Computed values

DFT (r2SCAN) predicts that Fe1 Ru2 V5 in Cmmm has a Fe–neighbour distance averaged over the 8 closest atoms of 2.554 angstrom.
DFT (r2SCAN) gives Fe5CoAl3Si3 in Imm2 a Fe–neighbour distance averaged over the 8 closest atoms of 2.398 angstrom.
DFT (r2SCAN) gives Fe2 Mn1 Mo3 Nb3 W3 in Imm2 (remark: doubtful) a Fe–neighbour distance averaged over the 8 closest atoms of 2.707 angstrom.
DFT (r2SCAN) predicts that Al3 Co2 Fe4 Si3 in Imm2 has a Fe–neighbour distance averaged over the 8 closest atoms of 2.394 angstrom.